At the PBEsol level, Ga2ZnY9 (Cmmm) shows a longitudinal speed of sound in a polycrystal of 4.066 km/s, a transverse speed of sound in a polycrystal of 2.303 km/s and an elastic Debye temperature of 255.1 K.
According to PBEsol, Ag2Y2S2TeSe (P1) has a longitudinal speed of sound in a polycrystal of 4.092 km/s, a transverse speed of sound in a polycrystal of 2.170 km/s and an elastic Debye temperature of 252.7 K.
According to PBEsol, La4AsPTe2 (Pmm2) has a longitudinal speed of sound in a polycrystal of 4.263 km/s, a transverse speed of sound in a polycrystal of 2.378 km/s and an elastic Debye temperature of 253.4 K.
According to PET-OMAD-S (machine-learned potential), Al4Ga3InSb4As4 (P1) has a longitudinal speed of sound in a polycrystal of 4.470 km/s, a transverse speed of sound in a polycrystal of 2.511 km/s and an elastic Debye temperature of 279.4 K.
At the PBEsol level, RhCoVNb5 (Pmm2) shows a longitudinal speed of sound in a polycrystal of 6.116 km/s, a transverse speed of sound in a polycrystal of 3.187 km/s and an elastic Debye temperature of 424.1 K.
At the SevenNet-0 (machine-learned potential) level, Ir3Hf (Pm-3m) shows a longitudinal speed of sound in a polycrystal of 4.228 km/s, a transverse speed of sound in a polycrystal of 1.746 km/s and an elastic Debye temperature of 235.3 K.
At the PET-MAD-S 1.6 (machine-learned potential) level, Nb3V (Fm-3m) shows a longitudinal speed of sound in a polycrystal of 4.362 km/s, a transverse speed of sound in a polycrystal of 1.546 km/s and an elastic Debye temperature of 203.0 K. Experimentally, Nb0.75V0.25 (alloy, Im-3m) has a Debye temperature of 278 K (calorimetric).
According to GFN1-xTB (tight binding), ZnAgCuBr4 (P222) (remark: doubtful: it relaxed to a cell whose proportions differ from the given one's by over 8%) has a longitudinal speed of sound in a polycrystal of 2.469 km/s, a transverse speed of sound in a polycrystal of 1.167 km/s and an elastic Debye temperature of 126.4 K.
According to SevenNet-l3i5+D3(BJ) (machine-learned potential), Ga2In3As3PSb (Cm) has a longitudinal speed of sound in a polycrystal of 3.974 km/s, a transverse speed of sound in a polycrystal of 2.016 km/s and an elastic Debye temperature of 224.9 K.
According to HSE12, Bi3Sr4Li4Sb (I4mm) has a longitudinal speed of sound in a polycrystal of 3.467 km/s, a transverse speed of sound in a polycrystal of 2.107 km/s and an elastic Debye temperature of 226.1 K.
According to PBEsol, VTaO4 (P21/c) has a longitudinal speed of sound in a polycrystal of 7.054 km/s, a transverse speed of sound in a polycrystal of 3.757 km/s and an elastic Debye temperature of 564.2 K.
According to PBEsol, Mg4As7P (P1) has a longitudinal speed of sound in a polycrystal of 4.483 km/s, a transverse speed of sound in a polycrystal of 2.214 km/s and an elastic Debye temperature of 248.7 K.
At the PBEsol level, Bi3GaAl2Cs3H3 (R3) shows a longitudinal speed of sound in a polycrystal of 2.799 km/s, a transverse speed of sound in a polycrystal of 1.611 km/s and an elastic Debye temperature of 172.9 K.
According to PBEsol, Nb2AlZrC3 (Cm) has a longitudinal speed of sound in a polycrystal of 7.273 km/s, a transverse speed of sound in a polycrystal of 4.109 km/s and an elastic Debye temperature of 584.9 K.
At the PBEsol level, Nb2VRu6Zn3 (Immm) shows a longitudinal speed of sound in a polycrystal of 5.893 km/s, a transverse speed of sound in a polycrystal of 2.881 km/s and an elastic Debye temperature of 401.0 K.
At the PBEsol level, Ni2Ru4ScHf5 (I4/mmm) shows a longitudinal speed of sound in a polycrystal of 4.768 km/s, a transverse speed of sound in a polycrystal of 2.460 km/s and an elastic Debye temperature of 324.6 K.